Computed values

crystal  functional  remark  thermochemical threshold energy at 0 K [eV]
the gas-phase dissociative electron attachment e⁻ + HfCl2Br2 → HfClBr2⁻ + Cl  PBE0-D3(BJ)//ωB97X-D3(BJ)  not checked against measurements  3.96
the gas-phase dissociative electron attachment e⁻ + PF3 → PF2⁻ + F  CCSD(T)//ωB97X-D3(BJ)  not checked against measurements  4.91
gas-phase dissociative electron attachment e⁻ + SiH2(NMe2) → SiH2 + NMe2⁻  B2GP-PLYP-D3(BJ)//ωB97X-D3(BJ)  not checked against measurements  2.60
gas-phase dissociative ionization e⁻ + SiMe(vinyl) → Si(vinyl) + CH3⁺ + 2 e⁻  B2GP-PLYP-D3(BJ)//ωB97X-D3(BJ)  not checked against measurements  12.88
gas-phase electron-impact dissociative ionization e + HfCl4(PH3) → HfCl4⁺ + PH3 + 2e  B2GP-PLYP-D3(BJ)//ωB97X-D3(BJ)  not checked against measurements  11.93
gas-phase ion-pair formation e⁻ + GaMe2(OSiH3) → GaMe(OSiH3)⁺ + CH3⁻ + e⁻  B2GP-PLYP-D3(BJ)//ωB97X-D3(BJ)  not checked against measurements  9.76
gas-phase dissociative ionization e⁻ + SbHMe → SbH⁺ + CH3 + 2 e⁻  PBE0-D3(BJ)//ωB97X-D3(BJ)  not checked against measurements  10.92
gas-phase reaction e + ScBr → Sc⁺ + Br + 2e  PBE0-D3(BJ)//ωB97X-D3(BJ)  not checked against measurements; includes a large, rough spin-orbit shift; a ground state's spin is unsure  10.42
gas-phase ion-pair formation e⁻ + SiMe(NEt2) → Si(NEt2)⁺ + CH3⁻ + e⁻  ωB97M-V//ωB97X-D3(BJ)  not checked against measurements  8.99
gas-phase ion-pair formation e⁻ + InMe(vinyl) → InMe⁺ + C2H3⁻ + e⁻  ωB97M-V//ωB97X-D3(BJ)  not checked against measurements  8.16
gas-phase electron-impact dissociative ionization BF(NH3) + e⁻ → F⁺ + B(NH3) + 2e⁻  CCSD(T)//ωB97X-D3(BJ)  not checked against measurements  24.62
gas-phase dissociative ionization e⁻ + ZnMe(SMe) → Zn(SMe) + CH3⁺ + 2 e⁻  B2GP-PLYP-D3(BJ)//ωB97X-D3(BJ)  not checked against measurements  12.80